Hf2CrPt (P4/mmm) / r2SCAN meta-GGA / magnetic moment 0.20 μB/atom